{"compound": "the reaction CCHCHO* → CCHCO* + H* on Ru(0001)", "method": "rev-vdW-DF2", "remark": "this method missed its lab check", "forward barrier E_a,fwd, referenced to the adsorbed reactant [eV]": 0.35}